First-principles data

According to rev-vdW-DF2, SiF4* → SiF3* + F* on Ru/Si-terminated CsCl-type RuSi(110) with 3.1 Cl/nm² preadsorbed (slab cell with a surface area of 0.97 nm²) (remark: DFT didn't follow the whole path) has a d(F–Si) at the transition state for the bond being cleaved of 1.68 Å, a ν‡ (magnitude of the imaginary frequency, fixed slab) of 104 cm^-1, a net Bader charge of the adsorbate at the transition state of -0.37 e and a ZPE difference between transition state and initial state of -0.03 eV.